Calculations on the reaction SiH3CH3* → CH3* + SiH3* on Si-terminated IrSi(011) (axes b < a < c) precovered with 2.5 CH2CHCH2 per nm² (simulation cell of 1.57 nm² in the surface plane) with RPBE//rev-vdW-DF2 (remark: the reactant is unbound in this method, so this means little) yield an activation energy (Ea) relative to the adsorbed reactant state of 2.72 eV.
Calculations on O2 adsorbed on bare tetragonal W2N(001), of the β-Mo2N type (coverage 0.68 per nm², reacted: split into 2 × O (on W), 1 O-O bond opened) with r²SCAN+rVV10 (remark: this method missed its lab check; the program warned about an electronic state; the surface is metastable, as it has a lower form; other products may be lower) yield a ΔE_ads, reactive, from the gas phase (exothermic < 0) of -7.75 eV.
With r²SCAN ΔSCF, we obtain for the hydrogen-hydrogen pair (H_i–H_i) in zinc-blende ZnS in F-43m (charge 0, atom: Zn with 4 S at 2.32 to 2.34 Å, 4.4 Å from the defect) (remark: such values missed their lab check, which had only other elements) a change in zinc 2p binding energy from its perfect-crystal value of -0.03 eV, an initial-state contribution to the Zn 2p core-level shift relative to the perfect crystal of -0.02 eV and a ΔEB(Zn 2p) due to final-state effects (vs. the pristine host) of -0.01 eV.
With harmonic transition-state theory on r²SCAN+rVV10//rev-vdW-DF2, we obtain for the reaction CoCp(CO)2* → CoCp(CO)* + CO* on Co/Si-terminated CoSi(100) precovered with 20.5 Co per nm² (1.56 nm² cell) (remark: the same calculation in rev-vdW-DF2 missed its lab check on clean surfaces' barriers; the energy of spin polarization is rev-vdW-DF2's; no saddle was found on the path; the slab's lower magnetic state isn't used; may be too fast, as any rise to the separated fragments isn't counted) a log₁₀ of the surface reaction probability per collision from the gas phase at 300 °C of 0.0.
With DFT-r2SCAN, we obtain for the arsenic-aluminum pair (As_Si–Al_Si) in α-quartz SiO2 (net magnetization 1 μB (q = -1), 0 μB (q = -2)) (remark: one charge is never the lowest (negative U); the pair isn't bound at some charges; such values missed their lab check) a spectral width of the emission at T = 0 K (h⁺ capture, initial q = -2) of 0.64 eV.
Calculations on P42/nmc tetragonal Hf0.5Zr0.5O2, Ca on 6.25% of cation sites, compensating O vacancies on 3.12% of O sites (epitaxial constraint: polar phase (111), biaxial strain +2%, orientation of lowest energy for this phase, 1 SQS, Hf15Zr15Ca2O62) with HSE06 on r²SCAN+rVV10 geometries (remark: not checked against measurements; the tetragonal cell is distorted, and is tetragonal only on average) yield a highest occupied state relative to that of the polar Pca2_1 film (anion alignment) of 0.04 eV and a conduction band minimum relative to that of the polar Pca21 film (aligned at the anions) of 0.37 eV.
Calculations on an unsupported 6-cation-layer ZrO2 (101) slab cleaved from the tetragonal P42/nmc phase (Miller indices based on a 3.6 × 3.6 × 5.2 Å unit cell, unpassivated, 1 Ca_Zr + 1 V_O per 45 Å² cell, Ca in the first subsurface cation layer) with r²SCAN on r²SCAN+rVV10 geometries (remark: not checked against measurements) yield a Ca solution energy with rock-salt CaO as the Ca source and monoclinic ZrO2 as the sink of -0.728 eV per Ca and a vacuum-level offset of the doped film minus that of the undoped film (dopant-side face relative to the opposite face) of -0.86 eV.
Calculations on an ordered monolayer of the thiol C8H18S (R-SH → RS* + H*, R = octyl, H* on a surface anion) on clean (1-102) facet of α-phase Al2O3 (molecules packed at 2.74 per nm², 2 to a cell) with BEEF-vdW on rev-vdW-DF2 geometries (remark: not checked against measurements) yield a reaction energy per molecule relative to the uncoated surface and gas-phase molecules (negative = favorable) of -1.52 eV.